DFT results

- MgSc3Pd2(110) (space group P4/mmm, No. 123), 9.5 Å thick film: DFT-r2SCAN near-Fermi-level density of states (DOS, window half-width ≈ 0.2 eV) 0.878 states/eV per atom
- AgCu7, (100) thin film, thickness ~7 Å, Rh replacing the outermost Ag atoms: DFT-r2SCAN near-Fermi-level density of states (DOS, window half-width ≈ 0.2 eV) 0.343 states/eV per atom
- HfPd5Cu2 (space group I4/mmm), (100) surface, 6.0 Å film: DFT-PBEsol E_surf 2.04 J m-2
- Zr3NbTe8 (space group R-3m, No. 166), Nb-site Sb, 1 in every 4 substituted: DFT-r2SCAN (remark: doubtful: it includes the strain energy of another functional's geometry) substitutional energy 1.36 eV